According to r²SCAN, Ba4MgCd3 [Im-3m] has a formation energy of -0.27 eV/atom.
At the PBEsol level, the (10-10) surface of ZrRhAs [P-62m] (17.2 Å film) (remark: doubtful: the cell's symmetry or starting geometry may have kept it from a lower structure) shows an electronic density of states near the Fermi level (within about 0.2 eV) of 0.575 states/eV per atom.